First-principles data

Zr2PdMn3Al2 [P3m1, trigonal] | SOGGA | density of states within about 0.2 eV of the Fermi level 1.039 states/eV per atom | spin polarisation near the Fermi level -28.29 % | largest spin moment on one atom 2.919 μB
NiCu4Al2 [R-3m, rhombohedral] | PBEsol | energy of formation -0.1 eV/atom
Zn4S3Te [Pm, monoclinic] | r2SCAN | bulk modulus 68 GPa
MnIr3Al2 [P-3m1], at 5 GPa | vdW-DF-C09 | calculated band gap 0.0 eV
Mg3BN3 [P4/mmm], +2% biaxial strain in the (001) plane, other dimensions held | HSE06 | calculated smallest direct gap 1.437 eV | median energy of the optical transitions 8.895 eV | energy relative to the unstrained cell 7.522 meV/atom | mean in-plane stress, positive in tension 5.637 GPa
Hf3SSe5 [P31m, trigonal] | rev-vdW-DF2 | mean electron mass 0.45 m_e
MgAgZn2Se4 [Ama2, orthorhombic] | PBEsol | elastic Debye temperature 193.8 K
HgMgSeTe [R3m, rhombohedral] | PBEsol | volume 31 Å³/atom